First-principles data

With DFT (PBEsol), we obtain for a neutral Ir vacancy in Ru2IrCuAl4 (space group P4/mmm) (32-atom cell, from the pure elements) an E_f of 2.00 eV.
Calculations on a neutral Sn_{Te} center (next to 3 Sn) in SnMoTe4 (space group P-6m2) (supercell size: 24 atoms, reference: pure elements) with hybrid DFT (HSE06) (remark: doubtful: it includes the strain energy of another functional's geometry) yield an E_f of -0.36 eV.
Calculations on a neutral Vac_{P} center (5-fold site) in Ca2ScRh7P3 (space group I-4m2) (supercell size: 26 atoms, reference: pure elements) with DFT (r2SCAN) yield an E_f of 4.20 eV.
With DFT (r2SCAN), we obtain for a neutral Mg_{i} center in Mg2Pb5Se7 (space group P-1) (supercell size: 28 atoms, reference: pure elements) an E_f of 1.01 eV.